Pm-3m ScAl3(110) with a Fm-3m Co2MnSi(110) overlayer
functional: r²SCAN+rVV10
work of separation: 3.58 J/m²
shortest distance across: 2.35 Å
contact potential: 0.62 eV

RuAl(110) in contact with KCl(001)
functional: r²SCAN+rVV10
remark: this method failed a lab check: a work of adhesion's change between two substrates
work of separation: 0.44 J/m²
work of adhesion (at most twice the metal's surface energy): 0.44 J/m²
contact angle: 147 degrees

F-43m GaAs(110) with a Fm-3m NbN(100) overlayer
functional: r²SCAN+rVV10
remark: this method failed a lab check: work of separation
work of separation: 1.17 J/m²

F-43m TiPtSn(110) with a Fd-3m HfMo2(110) overlayer
functional: r²SCAN+rVV10
remark: this method failed a lab check: work of separation
work of separation: 3.85 J/m²